a-InGaZnO4 cooled at a rate of 3 × 10¹² K/s, nearest metal to an H on metal at an O vacancy holding two H (charge 0) by HSE06 on r²SCAN geometries (remark: such values missed their lab check; a learned potential made the glass) => average magnitude of C_Q(⁶⁷Zn) over 4 such Zn sites 24.8 MHz, lowest absolute value of C_Q(⁶⁷Zn) across 4 Zn-occupied sites 14.6 MHz, maximum absolute nuclear quadrupole coupling constant C_Q of zinc-67 among 4 sites where that atom is zinc 42.3 MHz, 1σ scatter of absolute ⁶⁷Zn C_Q values over 4 sites occupied by Zn 12.2 MHz